formula	symmetry	theory	result	lab value
PbUO4	Cmmm	r2SCAN meta-GGA	volumetric mass density 8.41 g/cc; E_coh per atom 5.86 eV atom⁻¹	-
MoCrO6	P21/c	r2SCAN+rVV10	volumetric mass density 3.85 g/cc; E_coh per atom 5.23 eV atom⁻¹	-
ZnPtIr2Ti2	Cmmm	r2SCAN meta-GGA	volumetric mass density 13.99 g/cc; decomposition energy ΔE_d (compound minus competing phases) 84 meV/atom; E_coh per atom 5.93 eV atom⁻¹; density of states at the Fermi level 0.69 per eV per atom	-
NiAs-type TiSb	P63/mmc	r2SCAN+rVV10	volumetric mass density 6.46 g/cc; decomposition energy ΔE_d (compound minus competing phases) -36 meV/atom; E_coh per atom 4.44 eV atom⁻¹; density of states at the Fermi level 0.76 per eV per atom	-
SeS3	P21	r2SCAN meta-GGA	volumetric mass density 2.40 g/cc; decomposition energy ΔE_d (compound minus competing phases) 41 meV/atom; E_coh per atom 2.81 eV atom⁻¹	SeS3 (phase not stated): density = 2.44 g/cm³
GaCu4NiSr2Ba2	P21/m	r2SCAN meta-GGA	volumetric mass density 5.04 g/cc; decomposition energy ΔE_d (compound minus competing phases) 80 meV/atom; E_coh per atom 3.15 eV atom⁻¹; density of states at the Fermi level 0.52 per eV per atom	-
Ta4In2O11	R-3c	r2SCAN meta-GGA	volumetric mass density 8.75 g/cc; E_coh per atom 6.68 eV atom⁻¹	-
Nb2F5	Im-3m	r2SCAN meta-GGA	volumetric mass density 5.07 g/cc; decomposition energy ΔE_d (compound minus competing phases) -140 meV/atom; E_coh per atom 5.46 eV atom⁻¹	density = 4.91 g/cm³ (cubic)
Ba3SiO4	I4/mcm	r2SCAN meta-GGA	volumetric mass density 5.51 g/cc; decomposition energy ΔE_d (compound minus competing phases) 130 meV/atom; E_coh per atom 5.52 eV atom⁻¹; density of states at the Fermi level 0.11 per eV per atom	-
Co2GeSe	Pmc21	r2SCAN+rVV10	volumetric mass density 8.21 g/cc; decomposition energy ΔE_d (compound minus competing phases) 124 meV/atom; E_coh per atom 4.29 eV atom⁻¹; density of states at the Fermi level 0.35 per eV per atom	-
CsAs2S3	Pmmn	r2SCAN+rVV10	volumetric mass density 3.39 g/cc; decomposition energy ΔE_d (compound minus competing phases) 20 meV/atom; E_coh per atom 3.28 eV atom⁻¹	-
ordered In0.75Ga0.25N	Pmn21	r2SCAN meta-GGA	volumetric mass density 6.77 g/cc; decomposition energy ΔE_d (compound minus competing phases) 15 meV/atom; E_coh per atom 3.87 eV atom⁻¹	-
CaUO4	R-3m	r2SCAN meta-GGA	volumetric mass density 7.44 g/cc; decomposition energy ΔE_d (compound minus competing phases) -122 meV/atom; E_coh per atom 6.63 eV atom⁻¹	density = 7.45 g/cm³
Sb2Se3	P21/c	r2SCAN+D4	volumetric mass density 5.47 g/cc; decomposition energy ΔE_d (compound minus competing phases) 24 meV/atom	Sb2Se3 (orthorhombic, Pnma): density = 5.81 g/cm³ (298 K)
Au2Hg2O7	Fd-3m	r2SCAN meta-GGA	volumetric mass density 10.87 g/cc; E_coh per atom 2.61 eV atom⁻¹	-
SnGe5	P-1	r2SCAN+rVV10	volumetric mass density 5.46 g/cc; decomposition energy ΔE_d (compound minus competing phases) 23 meV/atom; E_coh per atom 3.94 eV atom⁻¹	-